Simulation summary

Q: What does LAK on r2SCAN geometries give for an O atom (bonded to 1 Ga and 3 Zn; 2.95 Å from the defect) at an O vacancy (charge +2; the missing O was bonded to 1 Ga and 3 Zn; nearest metals Zn at 2.3 Å, Zn at 2.8 Å, Zn at 3.3 Å, Zn at 3.3 Å and Zn at 3.6 Å) in amorphous Ga-Zn oxide (Ga:Zn = 1:2) (remark: such values missed their lab check; a learned potential made the glass; includes a lasting rearrangement of the glass)?
A: The oxygen-17 quadrupolar coupling C_Q is -1.72 MHz.

Task: estimate the r2SCAN meta-GGA result for an O atom (bonded to 2 In and 2 Zn; 3.30 Å from the defect) at interstitial H (charge -1; as H on metal; nearest metals Zn at 1.7 Å, In at 1.9 Å, Zn at 2.6 Å, In at 3.2 Å and In at 3.3 Å) in amorphous multicomponent oxide with In, Ga and Zn cations in a mole ratio of 5:1:3 (remark: such values missed their lab check; a learned potential made the glass; usually not the lowest form at this charge; includes a lasting rearrangement of the glass).
Answer: oxygen-17 quadrupolar coupling C_Q -1.44 MHz and η_Q 0.47

Q: What does LAK on r2SCAN geometries give for an O atom (bonded to 2 In and 1 Ga; 1.92 Å from the defect) at an O vacancy (charge +2; the missing O was bonded to 3 In and 1 Ga; nearest metals Ga at 2.0 Å, In at 2.3 Å, In at 2.4 Å, In at 2.9 Å and In at 3.5 Å) in amorphous In-Ga-Zn oxide (In:Ga:Zn = 10:1:1) (remark: such values missed their lab check; a learned potential made the glass; includes a lasting rearrangement of the glass)?
A: The oxygen-17 quadrupolar coupling C_Q is 5.53 MHz.

Q: What does HSE06 on r2SCAN geometries give for an O atom (bonded to 1 In and 2 Ga; 2.20 Å from the defect) at interstitial H (charge -1; as a hydroxyl; nearest metals Ga at 2.3 Å, Ga at 2.6 Å, Zn at 2.6 Å, Ga at 2.7 Å and In at 2.9 Å) in amorphous multicomponent oxide with In, Ga and Zn cations in a mole ratio of 3:2:1 (remark: such values missed their lab check; a learned potential made the glass; it may ionize in a larger cell; metals trap two of the electrons, and in HSE06 such forms are almost never as stable as charge +1)?
A: The oxygen-17 quadrupolar coupling C_Q is 3.64 MHz.

Task: estimate the LAK on r2SCAN geometries result for an O atom (bonded to 1 In, 1 Ga and 1 Zn; 3.09 Å from the defect) at an O vacancy (charge 0; the missing O was bonded to 1 In, 1 Ga and 1 Zn; nearest metals In at 1.3 Å, Ga at 1.7 Å, Zn at 3.2 Å, In at 3.4 Å and Zn at 3.5 Å) in amorphous In-Ga-Zn oxide (In:Ga:Zn = 1:2:1) (remark: such values missed their lab check; a learned potential made the glass; includes a lasting rearrangement of the glass).
Answer: oxygen-17 quadrupolar coupling C_Q 4.20 MHz

Task: estimate the LAK on r2SCAN geometries result for an O atom (bonded to 2 Ga and 1 Zn at 1.83 to 1.95 Å) in amorphous multicomponent oxide with In, Ga and Zn cations in a mole ratio of 2:1:2 (defect-free quenched configuration #5) (remark: such values missed their lab check; a learned potential made the glass).
Answer: oxygen-17 quadrupolar coupling C_Q 2.93 MHz

Q: What does HSE06 on r2SCAN geometries give for an O atom (bonded to 1 In, 1 Ga and 1 Zn; 3.28 Å from the defect) at interstitial H (charge -1; as a hydroxyl; nearest metals Ga at 2.6 Å, Ga at 2.7 Å, In at 2.9 Å, Ga at 3.0 Å and Ga at 3.4 Å) in am-InGaZnO4 (remark: such values missed their lab check; a learned potential made the glass; metals trap two of the electrons, and in HSE06 such forms are almost never as stable as charge +1; includes a lasting rearrangement of the glass)?
A: The oxygen-17 quadrupolar coupling C_Q is 5.71 MHz.

Q: What does LAK on r2SCAN geometries give for an O atom (bonded to 1 In and 2 Ga at 1.83 to 2.07 Å) in amorphous oxide of In and Ga in the atomic ratio 1:5 (defect-free quenched configuration #5) (remark: such values missed their lab check; a learned potential made the glass)?
A: The oxygen-17 quadrupolar coupling C_Q is 5.20 MHz.

Task: estimate the LAK on r2SCAN geometries result for an O atom (bonded to 2 In and 2 Ga at 1.85 to 2.50 Å) in amorphous oxide of In and Ga in the atomic ratio 1:1 (defect-free quenched configuration #5) (remark: such values missed their lab check; a learned potential made the glass).
Answer: oxygen-17 quadrupolar coupling C_Q 3.39 MHz

Task: estimate the HSE06 on r2SCAN geometries result for an O atom (bonded to 1 In and 2 Zn; 3.53 Å from the defect) at interstitial H (charge -1; as a hydroxyl; nearest metals Zn at 2.5 Å, Zn at 2.6 Å, Ga at 2.6 Å, Zn at 2.7 Å and Zn at 3.0 Å) in amorphous multicomponent oxide with In, Ga and Zn cations in a mole ratio of 5:1:6 (remark: such values missed their lab check; a learned potential made the glass; it may ionize in a larger cell; metals trap two of the electrons, and in HSE06 such forms are almost never as stable as charge +1; includes a lasting rearrangement of the glass).
Answer: oxygen-17 quadrupolar coupling C_Q 5.14 MHz

Task: estimate the HSE06 on r2SCAN geometries result for an O atom (bonded to 3 Ga; 3.16 Å from the defect) at an O vacancy holding one H (charge +1; as H on metal; the missing O was bonded to 2 Ga and 2 Zn; nearest metals Ga at 1.7 Å, Ga at 2.2 Å, Zn at 2.5 Å, Zn at 2.5 Å and Zn at 2.9 Å) in amorphous oxide of Ga and Zn in the atomic ratio 2:1 (remark: such values missed their lab check; a learned potential made the glass).
Answer: oxygen-17 quadrupolar coupling C_Q 5.94 MHz

Q: What does r2SCAN with semicore states give for an O atom (bonded to 3 Ga at 1.87 to 1.92 Å) in amorphous Ga2O3 (defect-free, quenched sample 7) (remark: such values missed their lab check; a learned potential made the glass)?
A: The oxygen-17 quadrupolar coupling C_Q is 5.75 MHz.

Q: What does r2SCAN meta-GGA give for an O atom (bonded to 1 In, 1 Ga and 1 Zn; 3.42 Å from the defect) at an O vacancy (charge +2; the missing O was bonded to 1 In and 2 Ga; nearest metals Ga at 2.1 Å, In at 2.1 Å, Ga at 2.6 Å, Ga at 3.0 Å and In at 3.5 Å) in amorphous multicomponent oxide with In, Ga and Zn cations in a mole ratio of 1:4:1 (remark: such values missed their lab check; a learned potential made the glass)?
A: The oxygen-17 quadrupolar coupling C_Q is 4.74 MHz and the η_Q is 0.83.

Q: What does r2SCAN meta-GGA give for an O atom (bonded to 1 In and 2 Ga; 1.85 Å from the defect) at an O vacancy (charge +2; the missing O was bonded to 2 Ga and 1 Zn; nearest metals Ga at 1.4 Å, Zn at 2.2 Å, Ga at 2.5 Å, Zn at 2.7 Å and Zn at 2.8 Å) in amorphous In-Ga-Zn oxide (In:Ga:Zn = 2:1:3) (remark: such values missed their lab check; a learned potential made the glass; includes a lasting rearrangement of the glass)?
A: The oxygen-17 quadrupolar coupling C_Q is 5.03 MHz and the η_Q is 0.03.

Q: What does HSE06 on r2SCAN geometries give for an O atom (bonded to 1 Ga and 3 Zn; 2.80 Å from the defect) at an O vacancy holding two H (charge +2; as one H on metal and a hydroxyl; the missing O was bonded to 1 Ga and 3 Zn; nearest metals Ga at 1.7 Å, Zn at 2.1 Å, Zn at 2.1 Å, Zn at 2.3 Å and Zn at 3.4 Å) in amorphous oxide of Ga and Zn in the atomic ratio 1:5 (remark: such values missed their lab check; a learned potential made the glass)?
A: The oxygen-17 quadrupolar coupling C_Q is 2.13 MHz.

Task: estimate the r2SCAN meta-GGA result for an O atom (bonded to 3 In and 1 Zn; 3.69 Å from the defect) at interstitial H (charge +1; as a hydroxyl; nearest metals In at 2.6 Å, In at 2.6 Å, In at 2.9 Å, In at 3.4 Å and In at 3.5 Å) in amorphous oxide of In and Zn in the atomic ratio 2:1 (remark: such values missed their lab check; a learned potential made the glass).
Answer: oxygen-17 quadrupolar coupling C_Q -1.52 MHz and η_Q 0.26

Task: estimate the HSE06 on r2SCAN geometries result for an O atom (neighbours In at 2.09 Å (which has 6 O), In at 2.13 Å (6 O), In at 2.13 Å (6 O); 2.45 Å from the defect) at an O vacancy holding one H (charge -1; as H on metal; the missing O was bonded to 4 In; nearest metals In at 1.6 Å, In at 2.0 Å, In at 2.3 Å, In at 2.7 Å and In at 3.8 Å) in amorphous multicomponent oxide with In, Ga and Zn cations in a mole ratio of 4:1:1 (remark: such values missed their lab check; a learned potential made the glass; it may ionize in a larger cell; metals trap two of the electrons, and in HSE06 such forms are almost never as stable as charge +1).
Answer: oxygen-17 quadrupolar coupling C_Q 5.48 MHz and η_Q 0.30

Task: estimate the r2SCAN with semicore states result for an O atom (bonded to 1 In and 2 Ga at 1.86 to 2.20 Å) in amorphous oxide of In and Ga in the atomic ratio 1:2 (defect-free quenched configuration #5) (remark: such values missed their lab check; a learned potential made the glass).
Answer: oxygen-17 quadrupolar coupling C_Q 4.07 MHz

Q: What does HSE06 on r2SCAN geometries give for an O atom (bonded to 3 In and 1 Ga; 2.69 Å from the defect) at an O vacancy holding two H (charge +2; as one H on metal and a hydroxyl; the missing O was bonded to 1 In and 2 Ga; nearest metals Ga at 1.8 Å, Ga at 2.0 Å, In at 2.6 Å, In at 3.3 Å and In at 3.3 Å) in amorphous oxide of In and Ga in the atomic ratio 2:1 (remark: such values missed their lab check; a learned potential made the glass; includes a lasting rearrangement of the glass)?
A: The oxygen-17 quadrupolar coupling C_Q is -1.73 MHz.

Q: What does HSE06 on r2SCAN geometries give for an O atom (bonded to 2 In and 1 Zn; 2.99 Å from the defect) at interstitial H (charge +1; as a hydroxyl; nearest metals Ga at 2.3 Å, Zn at 2.5 Å, In at 2.6 Å, Ga at 3.0 Å and In at 3.2 Å) in amorphous multicomponent oxide with In, Ga and Zn cations in a mole ratio of 2:3:1 (remark: such values missed their lab check; a learned potential made the glass)?
A: The oxygen-17 quadrupolar coupling C_Q is 4.78 MHz.

Task: estimate the HSE06 on r2SCAN geometries result for an O atom (bonded to 2 Ga and 1 Zn; 3.53 Å from the defect) at an O vacancy (charge 0; the missing O was bonded to 3 Ga; nearest metals Ga at 1.2 Å, Ga at 1.7 Å, Ga at 2.6 Å, Ga at 3.1 Å and Ga at 3.1 Å) in amorphous Ga-Zn oxide (Ga:Zn = 5:1) (remark: such values missed their lab check; a learned potential made the glass; includes a lasting rearrangement of the glass).
Answer: oxygen-17 quadrupolar coupling C_Q 5.53 MHz

Q: What does LAK on r2SCAN geometries give for an O atom (bonded to 2 Ga and 2 Zn; to 2 Ga and 1 Zn without the defect; 2.90 Å from the defect) at interstitial H (charge +1; as a hydroxyl; nearest metals Zn at 2.5 Å, Ga at 2.5 Å, Zn at 2.5 Å, Zn at 2.6 Å and Ga at 2.8 Å) in amorphous oxide of Ga and Zn in the atomic ratio 1:1 (remark: such values missed their lab check; a learned potential made the glass; includes a lasting rearrangement of the glass)?
A: The oxygen-17 quadrupolar coupling C_Q is -2.48 MHz.

Task: estimate the LAK on r2SCAN geometries result for an O atom (bonded to 2 In, 1 Ga and 1 Zn at 1.92 to 2.31 Å) in amorphous multicomponent oxide with In, Ga and Zn cations in a mole ratio of 3:1:1 (defect-free quenched configuration #7) (remark: such values missed their lab check; a learned potential made the glass).
Answer: oxygen-17 quadrupolar coupling C_Q 1.96 MHz

Task: estimate the LAK on r2SCAN geometries result for an O atom (bonded to 3 In and 1 Ga; 3.78 Å from the defect) at an O vacancy holding one H (charge -1; as H on metal; the missing O was bonded to 3 In and 1 Ga; nearest metals In at 1.9 Å, In at 2.0 Å, Ga at 2.1 Å, In at 2.7 Å and Ga at 3.7 Å) in amorphous oxide of In and Ga in the atomic ratio 3:1 (remark: such values missed their lab check; a learned potential made the glass; it may ionize in a larger cell; metals trap two of the electrons, and in HSE06 such forms are almost never as stable as charge +1).
Answer: oxygen-17 quadrupolar coupling C_Q -1.99 MHz